{"compound": "CoCuPtAl2", "space_group": "Pmm2", "system": "1 + 1 superlattice", "method": "PET-OMat-S (machine-learned potential)", "bulk modulus B [GPa]": 148}